Calculated properties

Compound & Case & Theory & Remark & Result \\
\hline
OH-terminated amorphous SiO2 (4.1 OH nm⁻²) & inhibitor layer of pyridine (bound by pyridine → pyridine*), supercell area of 1.45 nm² & ωB97M-V//r2SCAN+rVV10 & r2SCAN+rVV10 missed its lab check on layers' densities and losses; one patch of a glass that a learned potential made; the slab has a lower form; this layer may not form & differential reaction energy per molecule between coverages of 0 and 0.7 nm⁻² -1.12 eV; differential reaction energy per molecule between coverages of 0.7 and 1.4 nm⁻² -0.88 eV \\
bare Cu(111) surface & inhibitor layer of 1-hexyne (bound by BuCCH → C6H9* + ½ H2), supercell area of 1.48 nm² & optB88-vdW//r2SCAN+rVV10 & r2SCAN+rVV10 missed its lab check on layers' densities and losses & differential reaction energy per molecule between coverages of 0 and 0.7 nm⁻² -0.93 eV; differential reaction energy per molecule between coverages of 0.7 and 1.3 nm⁻² -1.00 eV; differential reaction energy per molecule between coverages of 1.3 and 2 nm⁻² -1.10 eV; differential reaction energy per molecule between coverages of 2 and 2.7 nm⁻² -1.15 eV; differential reaction energy per molecule between coverages of 2.7 and 3.4 nm⁻² -0.95 eV; differential reaction energy per molecule between coverages of 3.4 and 4 nm⁻² -0.76 eV \\